Calculated properties

When Mo diffusion along the Σ13 (31-40)[0001] symmetric tilt grain boundary in hcp Ru is calculated with PBEsol (remark: the same calculation in r2SCAN missed its lab check), the diffusion activation energy along [0001], including any defect formation is 3.27 eV, the diffusion activation energy along [5$\bar{7}$20], including any defect formation is 3.29 eV, the minimum activation energy over directions, referenced to bulk diffusion is -2.28 eV and the lowest grain-boundary diffusion activation energy relative to bulk, including the segregation energy is -2.72 eV.
We ran ωB97M-V/SMD//B3LYP-D4 on Al–P oxidation by H$_2$O$_2$(aq) in AlP modeled as the Al(OH)$_2$(H$_2$O)-PH$_2$ cluster (3 further explicit waters, etchant at 1 mol/L, multistep oxidation) (remark: this method missed its lab check; the change with temperature is unreliable; B3LYP-D4 and ωB97M-V disagree, so the saddle may be misplaced; probably too high, as this functional overestimates saddles with a long O-O bond; the metal has fewer neighbors than in many solids, so may react far more easily than its film; the metal may hold too few waters; ωB97M-V's barriers on metals are below measured ones) and found that its ΔG‡ at 80 °C (maximum rise in G from the reactants or any prior minimum) is 78.5 kJ mol⁻¹ and its log10 k (Eyring, per bond, k in s⁻¹, 80 °C, 1 M etchant) is 1.3.
We ran LAK + Landauer transport on Cu at the Σ11 (113)[1$\bar{1}$0] symmetric tilt grain boundary in fcc Al (substituting for Al, 7.56 solute atoms per nm²) (remark: the same calculation in r2SCAN missed its lab check on pure metals' clean boundaries; the solute changed the boundary's structure; may not be converged) and found that its solute-induced increase in specific grain boundary resistance is 0.141 fΩ m², its AR is 0.501 fΩ m², its mean reflection coefficient for electrons is 41.4 % and its area-normalized Landauer conductance is 0.8253 ×10¹⁵ S/m².
When the reaction ScCp2Cl* → ScCp2* + Cl* on Al/Sc-terminated Al3Sc(111) precovered with 6.9 CH3 per nm² (2.03 nm² cell) is calculated with RPBE//rev-vdW-DF2, the saddle-point energy with respect to the gaseous reactant is 1.80 eV.
When the aqueous cleavage of the Si-O bond of SiF3-OHf(OH)3 (a cluster model of a silicate of Hf) by H3PO4 (3 further explicit waters, etchant at 1 mol/L, associative path) is calculated with r2SCAN-D4/SMD//B3LYP-D4 (remark: this method missed its lab check; includes the metal's uptake of water; the metal may hold too few waters; forms with a further bridge, which can be much lower, were left out), the free energy of the pre-reaction complex with respect to the isolated reactants at 25 °C is -63.1 kJ mol⁻¹, the relative Gibbs energy of TS1 (Si-O formation, 25 °C, separated reactants taken as zero) is -31.8 kJ mol⁻¹, the ΔG of the first intermediate (adduct) vs. separated reactants at 25 °C is -60.1 kJ mol⁻¹, the free energy of the hydrogen-transfer transition state TS2 with respect to the isolated reactants at 25 °C is -24.7 kJ mol⁻¹, the G(INT2, adduct) − G(separated reactants) at 25 °C is -38.0 kJ mol⁻¹ and the TS3 free energy vs. free reactants (Si-O bond rupture, 25 °C) is -5.6 kJ mol⁻¹.
We ran r2SCAN on Al on Y's site next to Ca on Y's site in cubic Y2O3 in Ia-3 (charge -1, C1 symmetry) and found that its average Al–O bond length over 4 bonds to the defect Al is 1.859 Å and its total spin magnetic moment is 0 μB.
When the gas-phase dissociation SiCl2(PMe3)⁻ (in loosely held pieces) → SiCl2⁻ + PMe3 is calculated with ωB97M-V//ωB97X-D3(BJ) (remark: not checked against measurements), the reaction energy for dissociation at 0 K is 0.32 eV.
We ran LAK on r2SCAN geometries on an O atom (neighbours Zn at 1.94 Å (which has 5 O), In at 2.08 Å (6 O), In at 2.08 Å (5 O); 3.18 Å from the defect) at an O vacancy holding one H (charge -1; as H on metal; the missing O was bonded to 3 Zn; nearest metals Zn at 1.7 Å, Zn at 1.7 Å, Zn at 2.8 Å, Zn at 3.1 Å and In at 3.1 Å) in amorphous In-Zn-O with In:Zn = 1:2 (remark: such values missed their lab check; a learned potential made the glass; it may ionize in a larger cell; metals trap two of the electrons, and in HSE06 such forms are almost never as stable as charge +1; includes a lasting rearrangement of the glass) and found that its ¹⁷O quadrupolar coupling constant C_Q is 4.22 MHz and its η$_Q$ is 0.40.
We ran rev-vdW-DF2//r2SCAN+rVV10 on the reaction Ni* + 2 F* + C2H6(g) → Ni vacancy + NiF(C2H5)(g) + HF(g) at a top Ni atom (originally bonded to 5 F) on (110) NiF$_2$ surface (1.20 nm² cell) (remark: r2SCAN+rVV10 missed its lab check on which materials etch; another spin state is close in energy) and found that its energy change of the overall reaction per etched atom is 4.66 eV.
We ran HSE06 on In on Ga's site next to S on O's site in β-Ga2O3 in C2/m (charge +1, spin 1/2, on the O site with 3 Ga at a mean 1.91 Å and the Ga site with 6 O at a mean 2.00 Å, about C1 symmetry, nucleus: Ga with 5 O at 1.93 to 2.08 Å and 1 S at 2.34 Å, 2.34 Å from the atom with the most spin) (remark: this charge is never the stable one) and found that its ⁶⁹Ga quadrupole coupling constant is -8.11 MHz, its quadrupolar asymmetry parameter η$_Q$ is 0.52, its net unpaired spin inside the atomic Voronoi polyhedron is 0.000 electrons, its N$_s$↑ − N$_s$↓ in the atom's PAW sphere is -0.002 electrons and its PAW-sphere p spin population of the atom is -0.003 electrons.
We ran HSE06 on r2SCAN geometries on an O atom (bonded to 1 Ga and 2 Zn; 3.36 Å from the defect) at an O vacancy (charge +2; the missing O was bonded to 3 Zn; nearest metals Zn at 2.1 Å, Zn at 2.7 Å, Zn at 2.7 Å, Ga at 3.2 Å and Zn at 3.3 Å) in amorphous Ga-Zn-O with Ga:Zn = 1:2 (remark: such values missed their lab check; a learned potential made the glass; includes a lasting rearrangement of the glass) and found that its ¹⁷O quadrupolar coupling constant C_Q is 6.37 MHz.
We ran G0W0@ωB97X-D3(BJ)//ωB97X-D3(BJ) on gaseous B(vinyl)Cl2 (name: dichloro(vinyl)borane) and found that its IE of occupied level 7, numbered from the top with degenerate levels merged is 14.2 eV, its IE of occupied level 8, numbered from the top with degenerate levels merged is 15.4 eV, its IE of occupied level 9, numbered from the top with degenerate levels merged is 16.4 eV, its IE of occupied level 10, numbered from the top with degenerate levels merged is 17.3 eV and its IE of occupied level 11, numbered from the top with degenerate levels merged is 20.0 eV.
When an interstitial Sb impurity in a-Si:H with hydrogen concentration of 10 at.% (charge +1, mean over cells) is calculated with r2SCAN (remark: not checked against measurements; a learned potential made the glass; a saddle is unconfirmed; a lower path may be missing; the glass settles at the lowest site, which raises the barrier), the diffusion barrier for 10 Å of travel starting at the global-minimum site is 3.25 eV.
When a carbon atom occupying an aluminum lattice site paired with a gallium atom occupying an aluminum lattice site in alpha-Al$_2$O$_3$ (charge +3, spin 1, about C1 symmetry, nucleus: Al with 6 O at 1.83 to 2.00 Å, 3.26 Å from the atom with the most spin) is calculated with r2SCAN on HSE06 geometries (remark: the isotropic part lacks core polarization), the a$_{iso}$(²⁷Al) is -13.0 MHz and the ²⁷Al anisotropic hyperfine constant b (A∥ = a + 2b) is 0.50 MHz.
We ran HSE06 on an interstitial C defect in the near-interface region of a SiO$_2$/4H-SiC(11$\bar{2}$0) stack (4.6 Å into the amorphous SiO2 from interface 2, bonded to 1 O + 1 Si at charge +2, bonded to 1 O + 2 Si at charge -2) (remark: one site in one model; one charge is only metastable; not converged with the cell's size; this method missed its lab check) and found that its position of the -1/-2 charge transition level relative to the valence-band maximum of 4H-SiC is 3.65 eV, its -1/-2 transition level below the CBM of 4H-SiC is -0.52 eV, its thermodynamic charge-state transition energy (-1/-2) measured from the valence band top of amorphous SiO$_2$ is 5.86 eV and its thermodynamic transition level (-1/-2), energy below the conduction band minimum of amorphous SiO$_2$ is 1.61 eV.
When interstitial H near the HfO$_2$–InP(001) interface (In-terminated InP) (6.2 Å into the InP from interface 2, the lower cation-terminated (001) face of InP against HfO2, bonded to 1 P at charge +1, bonded to 1 In at charge -1) is calculated with HISS (remark: one site in one model; shallow levels aren't counted; its depth differs with its charge), the lowest-energy charge state with the Fermi level at the InP valence band edge is 1 e and the stable charge state for the Fermi level at the InP conduction band minimum is -1 e.
When a free-standing (111) film of 5 cation layers cut from polar orthorhombic (Pca21) ZrO2 (polar axis c, with 1 × (O added as a peroxide) on each face per 46 Å² cell) is calculated with r2SCAN on r2SCAN+rVV10 geometries (remark: not checked against measurements; includes the effect of the field from its faces' net charge; it may have no barrier to the lower form; only metastable), the adsorption energy per O atom as peroxide, relative to the bare film and O$_2$ (negative if favorable) is 0.196 eV.
When atomic P on the N-terminated ε-TaN(10-11) surface (1.2 P atoms/nm², most stable site) is calculated with rev-vdW-DF2, the frequency ν of the softest of the three localized P modes with the host held fixed is 164 cm-1, the ν$_{mid}$(P) (middle of 3 modes, fixed host) is 212 cm-1 and the largest of the three phosphorus vibration frequencies in the rigid-lattice approximation is 327 cm-1.
When a gold atom occupying a silicon lattice site in 3C-SiC (in its lowest form at each charge) is calculated with DD-r2SCAN (remark: the spin is unsure; not checked against measurements), the (+/0) defect level above the top of the valence band is 0.68 eV, the linear pressure coefficient of ε(+1/0) − E$_{VBM}$ is 5 meV/GPa and the ∂(E$_{CBM}$ − ε(+1/0))/∂P is -6 meV/GPa.
We ran HSE06 ΔSCF on r2SCAN+rVV10 geometries on a surface O atom (bonded to H and 2 La, and to Ta of the adsorbate; donating an H bond to O; 0.1 Å below the adsorbate-free surface's top heavy atom) beside the adsorbed product of the step O-H* + O-Ta(NMe2)4* → (O)2Ta(NMe2)3* + HNMe2 (earlier: Ta(NMe2)5 binds at O-H and loses NMe2 as HNMe2) on hydroxylated hexagonal La2O3(0001), with 10.0 OH per nm² (coverage 0.83 per nm²) (remark: its lab check passed, but had no case like this; one of several forms of this termination; the surface is metastable, as it has a lower form; the product may have lower forms; a little less sure, as it converged slowly) and found that its binding energy E$_b$ of the oxygen 1s level with respect to the vacuum level of the surface without adsorbates (calibrated to one measured line) is 534.68 eV.
When the gas-phase dissociative ionization e⁻ + Ge(Me-amd)2 → Ge(Me-amd) + Me-amd⁺ (rearranged) + 2 e⁻ (Me-amd: N,N'-dimethylacetamidinato) is calculated with ωB97M-V//ωB97X-D3(BJ) (remark: not checked against measurements), the thermochemical threshold at 0 K is 11.25 eV.
When aqueous-phase scission of the silicon–oxygen bond in Si(OH)$_2$F-OSiH$_3$ (a molecular model for SiO$_2$) by the HF$_2$⁻ ion (2 further explicit waters, etchant at 1 mol/L, an alternative to the lowest path found, associative path) is calculated with DLPNO-CCSD(T)/CBS//B3LYP-D4 plus ωB97M-V/SMD solvation (remark: this method missed its lab check), the ΔG‡ at 25 °C (maximum rise in G from the reactants or any prior minimum) is 36.3 kJ mol⁻¹.
When N on O's site with added H (charge +6; 4.0 Å into the amorphous InGaZn4O7 from the interface; nearest its centre are Zn at 1.7 Å, O at 1.8 Å and H at 2.1 Å) in a stack of HfO$_2$ on InGaZn$_4$O$_7$ (both amorphous) is calculated with PBEsol on HSE06 geometries (remark: atoms' shifts narrowly missed their lab check; one small model of the interface; includes a wider rearrangement of the stack; an unsure alignment; atoms move off their sites), the defect-induced Zn 2p BE shift in the initial-state approximation (one atom, 2.9 Å from the defect center) is 0.23 eV, the defect-induced O 1s BE shift in the initial-state approximation (one atom, 2.9 Å from the defect center) is 2.93 eV, the defect-induced In 3d BE shift in the initial-state approximation (one atom, 3.2 Å from the defect center) is 0.50 eV, the defect-induced Ga 2p BE shift in the initial-state approximation (one atom, 3.4 Å from the defect center) is 0.55 eV, the defect-induced O 1s BE shift in the initial-state approximation (one atom, 3.9 Å from the defect center) is 0.55 eV and the defect-induced In 3d BE shift in the initial-state approximation (one atom, 3.9 Å from the defect center) is 0.79 eV.
When diffusion of interstitial iridium in TiN in Fm$\bar{3}$m is calculated with PBEsol on r2SCAN geometries (remark: not checked against measurements), the 3D migration barrier is 0.64 eV and the transition-state solution energy of Ir, highest saddle, vs. elemental bulk Ir is 11.56 eV.
We ran rev-vdW-DF2 on the band of the symmetric C-H stretch of CH3 bonded to C (mixed with the antisymmetric C-H stretch of CH3 bonded to N; one mode per cell) at the reacting site before the step O-Hf(NEtMe)(OH)2* + H2O → O-Hf(OH)3* + HNEtMe (earlier: Hf(NEtMe)4 binds at O-H and loses NEtMe as HNEtMe, then H2O replaces the grafted group's NEtMe with OH, releasing HNEtMe (twice)) on α-cristobalite SiO2(101) with 4.9 single silanols per nm² (1.6 nm² cell) and found that its average bond length for the stretching mode is 1.102 Å.
When Al(CH$_2$CHCH$_2$)Cl on Al-terminated Ni$_2$Al$_3$(10$\bar{1}$1) is calculated with r2SCAN+rVV10//rev-vdW-DF2 (remark: the same calculation in rev-vdW-DF2 missed its lab check), the reaction energy to form it from solid aluminum and gaseous CH$_4$, HCl and H$_2$ is 0.34 eV.
We ran HSE06 ΔSCF on r2SCAN+rVV10 geometries on a Cl atom (bonded to Hf, and to 2 Zn of the surface) of intact adsorbed HfCl4 on fluorinated w-ZnO(10$\bar{1}$0), 11.9 F nm⁻² (coverage 0.75 per nm²) (remark: its lab check passed, but had no case like this; the surface is metastable, as it has a lower form; at best metastable, as a reacted form is lower; a bond of the surface opens) and found that its binding energy E$_b$ of the chlorine 2p3/2 level with respect to the vacuum level of the surface without adsorbates (calibrated to one measured line) is 206.18 eV.
When a double C substitution at adjacent upper and lower S sites of an isolated 2H-WS$_2$ monolayer is calculated with rev-vdW-DF2 (remark: a lower bound, as the guest's own compounds aren't counted; not checked against measurements), the formation energy of the defect in its neutral state, W-rich, with C from graphite is 4.44 eV and the formation energy of the defect in its neutral state, S-rich, with C from graphite is 6.93 eV.
We ran HSE06 on r2SCAN geometries on interstitially incorporated Co in amorphous GeS$_2$ (mean over cells' lowest sites) (remark: not checked against measurements; a learned potential made the glass; the guest binds to a flaw of the glass in some cells; charge or spin leaves the guest in some cells; an electronic state is unsure; inside a band) and found that its (3+/2+) defect level above the top of the valence band is -0.64 eV.
We ran rev-vdW-DF2 on solid Ni(thd)2(C7H18N2) (C7H18N2 has SMILES CN(C)CCCN(C)C) (molecular crystal, space group P21/c, 4 formula units per primitive cell, an ordered model of a disordered crystal) and found that its dens. is 1.180 g/cm3 and its lattice parameter along the unique axis is 19.154 Å.
When near-interface C_O plus F in an a-HfO$_2$/a-In$_2$O$_3$ stack (6.4 Å into the amorphous In2O3 from interface 1) is calculated with HISS (remark: one site in one model; includes a wider rearrangement of the stack; an unsure charge correction; its depth differs with its charge; not checked against measurements), the energy required to remove the F atom to a free neutral atom at fixed defect charge +5 is 6.63 eV.
When Al$_2$O$_3$/Al$_{0.25}$Ga$_{0.75}$N(0001) interface with a nearby aluminum vacancy (0.8 Å into the Al0.25Ga0.75N from interface 1, the Ga face, (0001), of Al0.25Ga0.75N against Al2O3, at a site bonded to 3 N + 1 O) is calculated with HSE06 (remark: one site in one model; shallow levels aren't counted; the defect moves or rebonds away from this site; includes a wider rearrangement of the stack), the lowest-energy charge state with the Fermi level at the Al$_{0.25}$Ga$_{0.75}$N valence band edge is 4 e and the stable charge state for the Fermi level at the Al$_{0.25}$Ga$_{0.75}$N conduction band minimum is -3 e.